Computed values

We ran HSE06 with spin-orbit coupling where it matters, averaged at 300 K, over all directions on ScAsTe [Pnma, orthorhombic] and found that its average effective mass of holes with the HSE06 hybrid functional is 0.36 m₀.
When CuGeAsS [Pmn2_1, orthorhombic] (carriers: holes) is calculated with HSE06 with spin-orbit coupling where it matters, averaged at 300 K, over all directions, the average effective mass of holes with the HSE06 hybrid functional is 0.42 m₀.
When AlCu2BTe4 [I-4, tetragonal] is calculated with HSE06 with spin-orbit coupling where it matters, averaged at 300 K, over all directions, the average effective mass of holes with the HSE06 hybrid functional is 0.44 m₀.
When Zn4HgS5 [I-4, tetragonal] is calculated with HSE06 with spin-orbit coupling where it matters, averaged at 300 K, over all directions, the average effective mass of holes with the HSE06 hybrid functional is 0.87 m₀.